Simulation summary

harmonic transition-state theory on optB88-vdW//rev-vdW-DF2 run on the reaction Mo((CH3)3CN)2(N(CH3)2)2* → Mo((CH3)3CN)2(CH3NCH2)(N(CH3)2)* + H* on Mo(110) precovered with 14.3 Si per nm², 1.75 nm² cell (remark: the same calculation in rev-vdW-DF2 missed its lab check on clean surfaces' barriers) finished: log10 of the reaction probability per collision from the gas (300 °C) = -6.4
RPBE on rescaled rev-vdW-DF2 geometries run on outward diffusion of O at the Pt(111) surface, the most weakly bound atom of an adsorbed layer of 14.8 O atoms/nm² (7 per cell), with the others left on the surface, from its most stable site 2.15 to 4.3 Å deep to that up to 2.15 Å deep (remark: not checked against measurements; metastable, as a structure with a displaced host atom lies lower; the saddle leads to a state with a displaced host atom; not the effective barrier, as the route passes a lower minimum that would trap the atom) finished: energy of the saddle point relative to the starting site (without zero-point energy) = 0.48 eV
rev-vdW-DF2 run on B migration toward the Si/Ti-terminated (210) face of TiSi from just beneath it, axes b < c < a, 1.0 B atoms/nm², from its most stable site up to 2.15 Å deep to that on the surface (remark: not checked against measurements; run without spin, though it may be magnetic; a host atom moved far off its site; the saddle leads to a state with a displaced host atom) finished: overall barrier (without zero-point energy) = 2.13 eV, zero-point correction to the barrier = -0.02 eV, rate prefactor (300 °C) = 7.3e+12 s⁻¹
r²SCAN+rVV10 run on bond-switch-generated a-SiO2 of normal density, reaction Si-O + HBr → Si-Br + H-O of one molecule with one Si-O bond, attack on Si bonded to 4 O, cleaving one 1.63 Å bond to O that bridges 2 Si at 133°, site chosen for low product energy (remark: barely checked against measurements; the glass is a bond-switching model; probably about 0.2 eV too low, to judge by coupled cluster on molecules) finished: transition-state energy (relative to the free gas and the empty glass) = 0.62 eV, activation barrier (from the molecule's lowest state beside the bond) = 1.10 eV
r²SCAN with a full core hole run on amorphous Ga2O3, O atom (neighbours Ga at 1.84 Å (which has 4 O), Ga at 1.88 Å (5 O), Ga at 1.95 Å (6 O)), defect-free, quenched sample 6, 1 eV broadening, energy scale calibrated to ZnO's measured peak (remark: not checked against measurements; a learned potential made the glass) finished: peak cross-section of the O K-edge absorption (1st of 2 peaks) = 0.98 Mb, peak cross-section of the O K-edge absorption (2nd of 2 peaks) = 1.01 Mb
LAK on r²SCAN geometries run on a-Ga-Zn-O (cation ratio Ga:Zn = 1:1), Zn atom (bonded to 3 O and 1 H; to 4 O without the defect; 1.67 Å from the defect) at an O vacancy holding one H (charge +1; as H on metal; the missing O was bonded to 1 Ga and 2 Zn; nearest metals Zn at 1.7 Å, Zn at 2.0 Å, Ga at 2.9 Å, Ga at 3.0 Å and Ga at 3.4 Å) (remark: such values missed their lab check; a learned potential made the glass) finished: quadrupole coupling C_Q of ⁶⁷Zn = 26.2 MHz
r²SCAN+rVV10 run on a 4-layer stack of GaSe in AbbA BccB AbbA BaaB stacking, sites lettered from the bottom, anions in capitals finished: spacing between the facing atomic planes of layers 1 and 2 (from the bottom) = 3.308 Å, spacing between the facing atomic planes of layers 2 and 3 (from the bottom) = 3.301 Å, spacing between the facing atomic planes of layers 3 and 4 (from the bottom) = 3.331 Å
HSE06-D3(BJ)//r²SCAN+rVV10 run on β-Si3N4(0001) slab capped with 6.0 NH2/nm² and 6.0 NH/nm², etch step (*N)2(*NH)SiF + HF(g) → (*N)2SiF2···*NH2 (HF adding across the Si-N back bond (to *NH); biaxially strained by +2%), supercell cross-section 1.56 nm² (remark: not checked against measurements) finished: adsorption energy before reaction (negative if bound) = -0.72 eV
HSE06 on r²SCAN geometries run on a-In-Ga-O (cation ratio In:Ga = 1:1), O atom (bonded to 3 In and 1 Ga; 3.15 Å from the defect) at an O vacancy holding two H (charge 0; as two H on metals; the missing O was bonded to 3 In and 1 Ga; nearest metals In at 1.9 Å, In at 2.1 Å, Ga at 2.4 Å, In at 2.5 Å and In at 3.9 Å) (remark: such values missed their lab check; a learned potential made the glass) finished: quadrupole coupling C_Q of ¹⁷O = -2.57 MHz
r²SCAN with semicore states run on amorphous In-Ga oxide (In:Ga = 3:1), O atom (bonded to 3 In and 1 Ga at 1.97 to 2.29 Å), defect-free, quenched sample 7 (remark: such values missed their lab check; a learned potential made the glass) finished: quadrupole coupling C_Q of ¹⁷O = 2.72 MHz
r2SCAN run on m-hafnium oxide, Ti_Hf–Li_i pair, total magnetic moment 0 μB for q = +1 and 1 μB for q = 0 (remark: the host also self-traps holes; such values missed their lab check) finished: emission width at 0 K (hole capture at charge 0) = 0.51 eV
G0W0@ωB97X-D3(BJ)//ωB97X-D3(BJ) run on gaseous Te(SiMe3), name: (trimethylsilyl)tellurium (remark: not checked against measurements) finished: binding energy of occupied level 1 (counted from the highest, with levels of like energy grouped) = 7.9 eV, binding energy of occupied level 2 (counted from the highest, with levels of like energy grouped) = 8.3 eV, binding energy of occupied level 3 (counted from the highest, with levels of like energy grouped) = 9.2 eV, binding energy of occupied level 4 (counted from the highest, with levels of like energy grouped) = 9.6 eV, binding energy of occupied level 5 (counted from the highest, with levels of like energy grouped) = 9.9 eV, binding energy of occupied level 6 (counted from the highest, with levels of like energy grouped) = 11.3 eV
PBEsol ΔSCF on HSE06 geometries run on amorphous HfO2/amorphous SiO2 heterostructure, O atom (bonded to 1 Si at 1.64 Å and 2 Hf at 2.30 to 2.31 Å; 3.3 Å from the defect's centre; 0.9 Å into the amorphous HfO2 from the interface) at interstitial H (charge +1; 0.9 Å into the amorphous SiO2 from the interface) in a stack (remark: atoms' shifts narrowly missed their lab check; one small model of the interface) finished: core-level O 1s binding-energy shift (relative to the same atom without the defect) = 0.22 eV, initial-state part of the O 1s shift (relative to the same atom without the defect) = 0.22 eV, final-state (screening) part of the O 1s shift (relative to the same atom without the defect) = 0.00 eV
r²SCAN ΔSCF run on alpha-quartz GeO2 (space group P3121), Y on Ge's site next to interstitial H, charge 0, atom: Y with 4 O at 2.07 to 2.30 Å, part of the defect (remark: such values missed their lab check, which had only other elements) finished: core-level Y 3d binding-energy shift (relative to Y on Ge's site at charge -1) = 1.24 eV, initial-state part of the Y 3d shift (relative to Y on Ge's site at charge -1) = 1.23 eV, final-state (screening) part of the Y 3d shift (relative to Y on Ge's site at charge -1) = 0.01 eV
r2SCAN run on HfZrO4 (space group P-1), interstitial Co, an ordered alloy (remark: a lower state may be missing) finished: local moment on the Co atom (charge +3, in its PAW sphere) = 1.77 μB, local moment on the Co atom (charge +2, in its PAW sphere) = 1.00 μB, local moment on the Co atom (charge 0, in its PAW sphere) = 1.29 μB
PBEsol + harmonic transition-state theory on rescaled r²SCAN geometries and vibrations run on single C atom inserted into amorphous Ru72B28, without quantum tunnelling, averaged across cells (remark: not checked against measurements; a site's energy may be too low, if the glass itself settled; a most stable site has a host atom moved to another place, and a lower one may have been missed; for H in metallic glasses such barriers are mostly above the measured ones; a learned potential made the glass; may be off by several orders of magnitude) finished: log10 of the diffusivity in m²/s (25 °C) = -36.2, log10 of the diffusivity in m²/s (100 °C) = -30.2, log10 of the diffusivity in m²/s (400 °C) = -19.7
r2SCAN run on Li-In co-doped wurtzite ZnO with 16.7% Li and 16.7% In on the cation sites, fully relaxed, one Zn32Li8In8O48 SQS, lowest unconstrained polarization switching pathway found for 48 f.u. (remark: not checked against measurements) finished: switching barrier = 33.4 meV per formula unit
r²SCAN with a full core hole run on a-InGaZnO4 model prepared by cooling at 3 K/ps, O atom (neighbours Ga at 1.83 Å (which has 4 O), Zn at 2.01 Å (4 O), Zn at 2.05 Å (5 O), Zn at 2.30 Å (5 O)), quenched sample no. 8, free of defects, convolved with a 1 eV broadening function, energies calibrated on the observed peak of ZnO (remark: such values missed their lab check; a learned potential made the glass) finished: onset of the O K-edge absorption (where the cross-section reaches 0.25 Mb) = 532.19 eV, centroid of the O K-edge absorption (over 528 to 548 eV) = 538.51 eV, peak energy of the O K-edge absorption (1st of 4 peaks) = 534.1 eV, peak energy of the O K-edge absorption (2nd of 4 peaks) = 536.3 eV, peak energy of the O K-edge absorption (3rd of 4 peaks) = 539.8 eV, peak energy of the O K-edge absorption (4th of 4 peaks) = 542.0 eV
r²SCAN+rVV10 run on WF6 adsorbed on TiN(111) terminated by a complete F layer on the sites of the next N layer, molecular adsorption, coverage 1.08 nm⁻² (remark: an idealized termination) finished: net Bader charge on the adsorbate = -0.21 e, work function change on adsorption = 0.89 eV
PBEsol ΔSCF on r²SCAN+rVV10 geometries run on hydroxyl-covered anatase TiO2(001) with a terminal OH density of 4.7 × 10¹⁴ cm⁻², surface O atom (bonded to Ti, and to Al of the adsorbate; accepting an H bond from O; 0.1 Å below the adsorbate-free surface's top heavy atom) beside the adsorbed product of the step O-H* + AlMe3 → O-AlMe2* + CH4, 0.78 nm⁻² coverage (remark: its lab check passed, but had no case like this; the real surface's full reconstruction is left out; the product may have lower forms) finished: core-level O 1s binding energy (from the vacuum level of the adsorbate-free surface, calibrated to one measured line) = 535.68 eV, core-level O 1s binding-energy shift (relative to the substrate's own line) = -0.01 eV
PBEsol on HSE06 geometries run on zinc blende gallium phosphide, Pt_Ga defect, charge +1, spin 1, about Cs symmetry, nucleus: Pt with 4 P at 2.31 to 2.34 Å, part of the defect and with the most spin (remark: transition-metal guests' couplings missed their lab check; the ground state is unsure; much of the isotropic part may be the PAW potential's error; the orbital term is left out, and may be large) finished: isotropic ¹⁹⁵Pt hyperfine coupling a = -244 MHz
r2SCAN run on cubic palladium (Pd) (space group Fm-3m, No. 225), He_i defect, competing low-energy geometry, He–Pd coordination number 3, d(He–nearest ideal Pd site) = 1.42 Å (remark: not checked against measurements; run without spin, though r2SCAN would give the crystal moments) finished: relative energy (above r2SCAN's most stable site, which has He next to 6 Pd; without zero-point energy) = 0.10 eV
LDA run on polar orthorhombic (Pca21) Hf0.25Zr0.75O2 with La on 6.25% of the cation sites and compensating vacancies on 1.56% of the O sites, stress-free, one quasi-random Zr23Hf7La2O63 cell, uniform polarization reversal with the polar and spacer layers swapping roles (remark: not checked against measurements) finished: switching barrier = 35.9 meV per formula unit, energy of the reversed state relative to the start, with the dopants left in place = 27.5 meV per formula unit, spontaneous polarization (half the charge switched along c) = 48.5 μC/cm²
r²SCAN+rVV10 + transition-state theory with a kT/h prefactor run on oxygen vacancy near the interface between a HfO2/SiO2 stack and Si0.5Ge0.5(001) strained to the silicon lattice, 0.7 Å into the amorphous SiO2 from interface 1, the upper (001) face of Si0.5Ge0.5 against SiO2, total charge 0, reaction: Si-Si + H2O → Si-OH + H-Si (remark: one path at one site in one model; not checked against measurements) finished: log10 of the zero-point-corrected forward rate per second (at 125 °C) = 4.4, log10 of the zero-point-corrected forward rate per second (at 400 °C) = 8.1, log10 of the zero-point-corrected reverse rate per second (at 125 °C) = -12.8, log10 of the zero-point-corrected reverse rate per second (at 400 °C) = -2.0
HSE06 run on zinc blende SiGe, C_Si–Va_Ge pair, atomically ordered alloy, net magnetization 1 μB/cell (q = -1), 0 μB/cell (q = -2) (remark: the same atoms are lower as another defect; from an extrapolated curve; such barriers missed their lab check, and real ones can be far lower) finished: classical capture barrier from the configuration-coordinate curves (hole capture at charge -2) = 0.65 eV
LDA run on wurtzite GaN with Mg on 8.33% of the cation sites and Zr on 8.33% of the cation sites, (0001) film at -2% biaxial strain, one quasi-random Ga40Mg4Zr4N48 cell, lowest unconstrained path found for polarization reversal in 48 formula units (remark: not checked against measurements) finished: switching barrier = 112.2 meV per formula unit
HSE06 run on Ge dangling-bond defect of the Ge_2O≡Ge type near the interface of Al2O3 on Ge(001), 0.9 Å into the Ge from interface 1, the upper (001) face of Ge against Al2O3, total charge 0, reaction: Ge• + HCl → Ge-Cl + H (remark: one path at one site in one model; not checked against measurements) finished: reaction energy from separated reactants to separated products = 1.34 eV
HSE06 run on triclinic Ge4Se3S (space group P-1, No. 2), Mo_i defect, chemically ordered alloy, elemental reservoirs (Δμi = 0 for all species) (remark: a lower state may be missing; a hybrid suits this metal reservoir poorly; not checked against measurements) finished: formation energy with Fermi level in mid gap = 2.23 eV, most stable charge with Fermi level in mid gap = 0.00 e, formation energy with Fermi level at valence band top (charge +3) = 0.41 eV, formation energy with Fermi level at valence band top (charge +2) = 0.95 eV, formation energy with Fermi level at valence band top (charge 0) = 2.23 eV, formation energy with Fermi level at valence band top (charge -2) = 4.48 eV
r²SCAN+rVV10 run on octafluorocyclobutane adsorbed on fluorinated bixbyite Y2O3(111), with 3.1 bridging F per nm², molecular adsorption, coverage 0.52 nm⁻² finished: deformation energy of the surface = 0.01 eV, deformation energy of the adsorbate = 0.03 eV, interaction energy of the deformed adsorbate and surface = -0.69 eV, nonlocal dispersion term of the adsorption energy = -0.33 eV
HSE06 on r²SCAN geometries run on substitutional Si_(1−x)Mg_x (Fd-3m, x = 3.12%, [Mg] = 1.5×10²¹ cm⁻³), non-SOC calculation, ordered array of neutral impurities, host at its undoped r2SCAN lattice constants (remark: not checked against measurements; unreliable, as the coarse k-mesh may polarize the carriers falsely; its carriers are neither clearly free nor bound) finished: spin splitting of the conduction band edge (minority minus majority) = 0.045 eV
r²SCAN+rVV10 run on Zn_6 on 2D hexagonal BN (monolayer), lowest-energy structure found, unreacted with the surface (remark: this method missed its lab check; a larger cell may hold a lower, longer shape) finished: binding energy per atom against isolated adatoms (positive if bound) = 0.34 eV, energy to detach one atom as an isolated adatom = 0.42 eV, energy per atom relative to the bulk metal = 1.21 eV, binding energy per atom against free atoms (positive if bound) = 0.48 eV, energy to split into adsorbed clusters of 4 and 2 atoms = 0.64 eV, energy to split into adsorbed clusters of 3 and 3 atoms = 0.99 eV
B2GP-PLYP-D3(BJ)//ωB97X-D3(BJ) run on gas-phase dissociation Zr(SiMe3)(OMe)3 → Zr(SiMe3)(OMe)2 + OCH3 (remark: not checked against measurements) finished: bond dissociation energy at 0 K = 5.31 eV